First-principles data

When Pb<sub>3</sub>SSe<sub>2</sub> in #164 is calculated with PET-MAD-S 1.6 (machine-learned potential), the ΔE<sub>f</sub> is -0.69 eV/atom.

When ScHTeSe in #36 is calculated with RPA@r2SCAN, the ΔE<sub>f</sub> is -0.95 eV/atom.

When TiMn<sub>2</sub>Cd in #123 is calculated with MACE-MPA-0 (machine-learned potential), the ΔE<sub>f</sub> is 0.13 eV/atom.

We ran GGA-PBEsol on Hf<sub>3</sub>FeCu in #69 and found that its ΔE<sub>f</sub> is -0.15 eV/atom.

When CsNO<sub>2</sub> (caesium nitrite) in #152 is calculated with SevenNet-0 (machine-learned potential), the ΔE<sub>f</sub> is -1.00 eV/atom. Experimentally, CsNO2 (Pm-3m) has a formation enthalpy of -85 kcal/mol (298 K).

We ran r2SCAN+D3(BJ) on LuInCl<sub>6</sub> in #15 and found that its ΔE<sub>f</sub> is -2.01 eV/atom.

We ran vdW-DF3-opt1 on In<sub>3</sub>B<sub>5</sub>N<sub>5</sub>P<sub>3</sub> in #156 (remark: doubtful: it includes the strain energy of another functional's geometry) and found that its ΔE<sub>f</sub> is 0.25 eV/atom.

When C<sub>2</sub>H<sub>3</sub>AuClN in #11 is calculated with rev-vdW-DF2, the ΔE<sub>f</sub> is -0.07 eV/atom.

We ran GGA-PBEsol on In<sub>2</sub>Li<sub>2</sub>SrP<sub>2</sub> in #166 and found that its ΔE<sub>f</sub> is -0.51 eV/atom.

We ran RPA@r2SCAN on Ga<sub>2</sub>Al<sub>2</sub>NP<sub>3</sub> in #156 and found that its ΔE<sub>f</sub> is -0.58 eV/atom.

We ran GGA-PBEsol on Ba<sub>2</sub>PbRu<sub>3</sub>O<sub>9</sub> in #166 and found that its ΔE<sub>f</sub> is -1.63 eV/atom.

When Pb<sub>2</sub>TaO<sub>4</sub> in #139 is calculated with SCAN+rVV10, the ΔE<sub>f</sub> is -1.92 eV/atom.

We ran r2SCAN meta-GGA on MgHf4Co5 in P4/mmm and found that its ΔE<sub>f</sub> is -0.22 eV/atom.

We ran r2SCAN+rVV10 on BaNiGe<sub>2</sub> in #63 and found that its ΔE<sub>f</sub> is -0.49 eV/atom.

We ran DFT-LDA on PbZn<sub>5</sub>Se<sub>6</sub> in #156 (remark: doubtful: it includes the strain energy of another functional's geometry) and found that its ΔE<sub>f</sub> is -0.49 eV/atom.

When ordered Mg<sub>0.25</sub>Zn<sub>0.75</sub>Se in #8 is calculated with r2SCAN meta-GGA, the ΔE<sub>f</sub> is -0.99 eV/atom.

When In<sub>2</sub>ScB<sub>2</sub>N<sub>5</sub> in #8 is calculated with PET-MAD-S 1.6 (machine-learned potential), the ΔE<sub>f</sub> is -0.49 eV/atom.

We ran HSE06 hybrid DFT on BaCaAg4Ge2S8 in P222 and found that its ΔE<sub>f</sub> is -0.83 eV/atom.

When Hg2InAlCl4 in Cm is calculated with RPA@r2SCAN (remark: doubtful: it includes the strain energy of another functional's geometry), the ΔE<sub>f</sub> is -1.13 eV/atom.

When CuCdAlSe<sub>3</sub> in #8 is calculated with GGA-PBEsol, the ΔE<sub>f</sub> is -0.57 eV/atom.

We ran N12 on NaLaZr<sub>2</sub>O<sub>6</sub> in #15 (remark: doubtful: it includes the strain energy of another functional's geometry) and found that its ΔE<sub>f</sub> is -3.07 eV/atom.

We ran OFR2 on Mo<sub>2</sub>RhAl in #123 and found that its ΔE<sub>f</sub> is -0.16 eV/atom.

When Cd<sub>2</sub>AlIn<sub>3</sub>S<sub>8</sub> in #166 is calculated with HSE06 hybrid DFT, the ΔE<sub>f</sub> is -0.82 eV/atom.

When Zr<sub>2</sub>CuGa<sub>3</sub> in #166 is calculated with mBEEF (remark: doubtful: it includes the strain energy of another functional's geometry), the ΔE<sub>f</sub> is -0.60 eV/atom.

When Sc<sub>5</sub>RhAu<sub>4</sub> in #123 is calculated with GGA-PBEsol, the ΔE<sub>f</sub> is -0.85 eV/atom.

When TiNi<sub>2</sub>Si<sub>3</sub> in #139 is calculated with GGA-PBEsol, the ΔE<sub>f</sub> is -0.61 eV/atom.

When Al<sub>8</sub>N<sub>3</sub>As<sub>4</sub>Sb in #156 is calculated with r2SCAN meta-GGA, the ΔE<sub>f</sub> is -0.48 eV/atom.

When Ti2Cr2C3N in R-3m is calculated with r2SCAN+rVV10, the ΔE<sub>f</sub> is -0.69 eV/atom.

We ran rev-vdW-DF2 on In6TeSe2S3 in P3m1 and found that its ΔE<sub>f</sub> is -0.49 eV/atom.

When Co<sub>2</sub>Pt<sub>3</sub>Ni<sub>2</sub> in #8 is calculated with r2SCAN meta-GGA, the ΔE<sub>f</sub> is -0.07 eV/atom.

We ran HSE06 hybrid DFT on RhAg<sub>2</sub>Cu<sub>2</sub>Al<sub>5</sub> in #8 and found that its ΔE<sub>f</sub> is -0.34 eV/atom.

When Li<sub>2</sub>MgSi in #216 is calculated with r2SCAN meta-GGA, the ΔE<sub>f</sub> is -0.28 eV/atom.